r2SCAN+U gives Ti10O13 (C2/m) a V/N of 10.5 Å3/atom.